PBEsol on rescaled r²SCAN geometries predicts that a freestanding 1.17 nm thick membrane with (001) surface orientation, made of TaAs [I4_1md] (8 atomic layers, unlike faces with the top one Ta-terminated, with 8.4 F atoms/nm² adsorbed in an ordered layer on the top face, 300 K, current along the more conductive in-plane <100> axis) (remark: not checked against measurements) has a ballistic conductance per width of 6.19 G₀/nm, a ballistic conductance per cross-sectional area of 0.412 ×10¹⁵ S/m², a ratio to the bulk's ballistic conductance per area of 10.2 and a ratio to the bulk's conductivity (at the same constant relaxation time) of 7.44. r²SCAN+rVV10 gives the (10-10) face of beta-Si3N4, initially pristine, after hydrogen adsorption to a coverage of 3.0 atoms per nm² (1.32 nm² cell) (remark: a rebuilt layer, which a real surface needn't reach; from a provisional projection) a mean ICOHP of the intact back bonds to N before the modification (surface Si bonded to 1 H of the added atoms) of -8.79 eV and a mean ICOHP of the intact back bonds to N after the modification (surface Si bonded to 1 H of the added atoms) of -7.83 eV. r²SCAN gives an O atom (bonded to 1 In and 2 Ga; 2.70 Å from the defect) at an O vacancy holding two H (charge +2; as one H on metal and a hydroxyl; the missing O was bonded to 2 Ga and 1 Zn; nearest metals Ga at 1.6 Å, Zn at 2.7 Å, Ga at 2.8 Å, Ga at 2.8 Å and Ga at 3.1 Å) in amorphous In-Ga-Zn-O (In:Ga:Zn = 1:2:1) (remark: such values missed their lab check; a learned potential made the glass) a quadrupole coupling C_Q of ¹⁷O of 5.46 MHz and a field-gradient asymmetry η of 0.53. harmonic transition-state theory on rev-vdW-DF2 gives the elementary step Co(CO)4* → Co(CO)3* + CO* over the Si termination of CoSi2(111) in the presence of preadsorbed chlorine (8.1 atoms/nm²) (1.12 nm² cell) (remark: this method missed its lab check on clean surfaces' barriers; the surface itself rearranges; may be too fast, as any rise to the separated fragments isn't counted) a log10 of the forward rate constant in s⁻¹ (200 °C) of 1.2, a log10 of the forward rate constant in s⁻¹ (300 °C) of 3.4, a log10 of the forward rate constant in s⁻¹ (400 °C) of 5.0 and a log10 of the reaction probability per collision from the gas (300 °C, if the layer doesn't block it) of -10.9. harmonic transition-state theory on rev-vdW-DF2 predicts that the elementary step RhCl(CO)2* + O* ⟶ RhCl(CO)* + CO2* on O-precovered Rh(211) at 7.5 O per nm² (1.07 nm² cell) (remark: this method missed its lab check on clean surfaces' barriers; the layer rearranges into a higher form than its reference, and a lower one may exist; the barrier may be too high, as the path starts above the reactants' lowest state; the barrier may be too low, as DFT didn't follow the whole path; may be too fast, as any rise to the separated fragments isn't counted) has a log10 of the forward rate constant in s⁻¹ (200 °C, per site at unit coverages) of -4.6, a log10 of the forward rate constant in s⁻¹ (300 °C, per site at unit coverages) of -1.4 and a log10 of the forward rate constant in s⁻¹ (400 °C, per site at unit coverages) of 0.8. optB88-vdW//rev-vdW-DF2 predicts that Ni–ring bond cleavage on Al-terminated Ni2Al3(10-11) (Ni(cyclo[C(CHCH3)CHCHCHCH])* → Ni* + cyclo[C(CHCH3)CHCHCHCH]*) (remark: the same calculation in rev-vdW-DF2 missed its lab check; the surface itself rearranges) has an activation barrier from the adsorbed reactant of 1.27 eV. r²SCAN+rVV10 gives a single titanium atom on the (110) face of iridium (remark: this method missed its lab check on barriers; the program warned about an electronic state; the slab's magnetism may be an artefact) a hopping diffusion barrier in the easiest direction of 0.425 eV, a hopping diffusion barrier in the second easiest direction of 1.458 eV and a barrier for exchange with a surface atom of 0.842 eV. PBEsol ΔSCF on r²SCAN+rVV10 geometries gives a V atom (in Cl3HOV; bonded to O and 3 Cl, and to O of the surface) of the adsorbed product of the step O-H* + VOCl3 → O-VCl3(OH)* on α-cristobalite SiO2(101) surface with 4.9 single silanol groups per nm² (coverage 0.61 per nm²) (remark: not checked against measurements; the product may have lower forms; less sure, as electrons probably drifted into a level that the hole pulls down; less sure for a transition metal in a compound) a core-level V 2p3/2 binding-energy shift (relative to V bonded to O and 3 Cl in gaseous VOCl3) of -0.63 eV.